Task: estimate the HSE06+D3 result for C8H18N2S4 [C2/m, #12].
Answer: lattice constant a 14.42 Å, cell length b 7.380 Å, unit cell dimension c 6.690 Å, ρ 1.267 g/cm3, average nearest-neighbor distance 1.183 Å and angle between the a and c axes of the conventional cell 95.38 °

Q: What does DFT (PBEsol) give for Lu3Cu3SeS5 [P31m, #157]?
A: The atomic volume is 19.2 A^3/atom.

Q: What does HSE06 hybrid DFT give for Cs3Na6SbAs2O12 [I222, #23] (+3% shear strain between [010] and [001])?
A: The theoretical electronic band gap is 4.63 eV.

Task: estimate the BEEF-vdW result for Cu3AsS4 [P-43m] (-0.8% biaxial strain in the (001) plane).
Answer: mean density of states in a window of roughly ±0.2 eV centred on E_F 0.402 states/eV per atom, strain energy E_s 0.613 meV per atom and mean in-plane normal stress in the tension-positive convention -0.603 GPa

Q: What does DFT-LDA give for ZnRhF6 [P3, #143]?
A: The maximum local spin moment is 0.802 Bohr magnetons.

Task: estimate the sX-LDA result for CuAg3Si2Se6 [P1, #1] (at 6 GPa).
Answer: theoretical electronic band gap 1.29 eV

Task: estimate the optB88-vdW result for CsBrF6 [R-3m] (remark: doubtful).
Answer: hole effective mass (harmonic mean over directions) 4.716 m₀

Q: What does r2SCAN-L give for CaPbCl4 [C2/m]?
A: The CBM effective mass is 1.01 m₀.

Task: estimate the AM05 result for V4Ru8Ga3Si [Pmmm, #47] (-3% uniaxial strain along [010]).
Answer: theoretical electronic band gap 0.00 eV

Q: What does HISS give for Mn4NiC2As [P-6m2, #187] (+1.6% biaxial strain in the (11-20) plane)?
A: The mean density of states in a window of roughly ±0.2 eV centred on E_F is 0.367 states/eV per atom, the spin polarisation near the Fermi level is -26.84 % and the maximum local spin moment is 3.150 Bohr magnetons.

Task: estimate the MACE-MPA-0 (machine-learned potential) result for LiCd2GaS4 [I-4, #82] (remark: without LO-TO splitting).
Answer: maximum zone-center phonon frequency (no LO-TO splitting) 369 cm⁻¹

Q: What does DFT-LDA give for ZrBi2Sb [Cmc2_1, #36]?
A: The mean density of states in a window of roughly ±0.2 eV centred on E_F is 0.479 states/eV per atom.

Task: estimate the r2SCAN meta-GGA result for Ge5Si4C [Imm2].
Answer: E_f 0.21 eV atom⁻¹

Task: estimate the r2SCAN meta-GGA result for LiYbTe2 [R-3m, #166] (remark: 4f levels left out).
Answer: theoretical electronic band gap 1.42 eV

Q: What does PBEsol+SOC give for CoNi2Pd [P4/mmm, #123]?
A: The magnetization M is 0.82 μB per atom.

Q: What does HSE06 hybrid DFT give for SrPb2Te3 [P-3m1]?
A: The CBM effective mass is 0.19 m₀.